Simulation summary

When intermetallic MgZnAl (I4mm) is calculated with HSE12s (remark: without LO-TO splitting), the highest-frequency Γ mode without LO–TO splitting is 242 cm-1.
When RhSn2 (Fm-3m) (-2% biaxial strain in the (001) plane) is calculated with PET-MAD-S 1.6 (machine-learned potential) (remark: without LO-TO splitting), the highest-frequency Γ mode without LO–TO splitting is 173 cm-1.
When Pd5Si (palladium silicide) (R32) is calculated with PET-OMat-S (machine-learned potential) (remark: without LO-TO splitting), the highest-frequency Γ mode without LO–TO splitting is 221 cm-1.
We ran r²SCAN on intermetallic Ag2CuIn (I4/mmm) (on the lattice of Pd2CuIn) (remark: without LO-TO splitting) and found that its highest-frequency Γ mode without LO–TO splitting is 214 cm-1.
We ran GGA-PBEsol on Ag2CdSiSeTe3 (Cm) (-1.2% biaxial strain in the (100) plane) (remark: without LO-TO splitting) and found that its highest-frequency Γ mode without LO–TO splitting is 375 cm-1.
When ScAgSe2 (scandium silver selenide) (P-3m1) is calculated with GGA-PBEsol (remark: without LO-TO splitting), the highest-frequency Γ mode without LO–TO splitting is 260 cm-1.
When intermetallic Ti4Fe (I4/m) is calculated with r²SCAN (remark: without LO-TO splitting), the highest-frequency Γ mode without LO–TO splitting is 283 cm-1.
We ran MACE-MPA-0 (machine-learned potential) on LaEu3Fe4C4 (lanthanum europium iron carbide) (I4mm) (remark: doubtful: it relaxed to a cell whose proportions differ from the given one's by over 8%; without LO-TO splitting) and found that its highest-frequency Γ mode without LO–TO splitting is 426 cm-1.
We ran PET-OMAD-S (machine-learned potential) on BaSb2O6 (P4/mmm) (+2% biaxial strain in the (001) plane, other dimensions held) (remark: without LO-TO splitting) and found that its highest-frequency Γ mode without LO–TO splitting is 815 cm-1.
When TiVSi2 (titanium vanadium silicide) (P2/m) is calculated with GGA-PBEsol (remark: without LO-TO splitting), the highest-frequency Γ mode without LO–TO splitting is 392 cm-1.
We ran GGA-PBEsol on InB3Sb2As2 (Amm2) (-4.5% biaxial strain in the (001) plane) (remark: without LO-TO splitting) and found that its highest-frequency Γ mode without LO–TO splitting is 609 cm-1.
We ran SevenNet-l3i5 (machine-learned potential) on CsIrSe2 (cesium iridium selenide) (R-3m) (remark: without LO-TO splitting) and found that its highest-frequency Γ mode without LO–TO splitting is 184 cm-1.
When intermetallic Au2AgSn3In2 (P-4m2) is calculated with GGA-PBEsol (remark: without LO-TO splitting), the highest-frequency Γ mode without LO–TO splitting is 126 cm-1.
We ran GGA-PBEsol on intermetallic V3Zn6Al2Ga (C2/m) (-0.75% biaxial strain in the (001) plane) (remark: without LO-TO splitting) and found that its highest-frequency Γ mode without LO–TO splitting is 366 cm-1.
We ran PET-OMat-S (machine-learned potential) on L21 HfCu2Al (remark: without LO-TO splitting) and found that its highest-frequency Γ mode without LO–TO splitting is 250 cm-1.
We ran BEEF-vdW on intermetallic TiNiZnIn (F-43m) (remark: without LO-TO splitting) and found that its highest-frequency Γ mode without LO–TO splitting is 212 cm-1.